Hf2ZrNiPt2Al3 (Amm2) was studied in r²SCAN, where its Vzz at the Hf nucleus equals 12.6 ×10²¹ V/m², its EFG asymmetry parameter η at the Hf site equals 0.62, its abs(CQ) for Hf equals 1026 MHz and its highest ν_NQR(Hf) equals 211 MHz.
Sc2PtGe2 (P4/mbm) was studied in r²SCAN, where its Vzz at the Pt nucleus equals -13.7 ×10²¹ V/m² and its EFG asymmetry parameter η at the Pt site equals 0.00.